Computed values

Task: estimate the r2SCAN result for ordered In₀.₂₅Al₀.₇₅P(120) surface (Pmn2₁, orthorhombic).
Answer: γ_surf 0.8 J m⁻²